First-principles data

Mg3Pt3Ga2 (space group Immm) by HSE06 (remark: doubtful: it includes the strain energy of another functional's geometry) -> E_f -0.78 eV/atom